Simulation summary

LC-ωPBE-D3(BJ)/SMD//B3LYP-D4 run on hydrolysis of Si(NH2)3-OSiH3 (a SiON cluster model) at the Si-O bond by liquid water, 3 further explicit waters, in pure water, associative path (remark: this method missed its lab check; probably overstates the barrier, as another protonated group would leave first) finished: Gibbs energy barrier at 25 °C (largest rise from the reactants or any minimum reached first, even off the path) = 79.4 kJ/mol, log10 of the Eyring rate per bond in s⁻¹ (25 °C, in pure water) = -1.1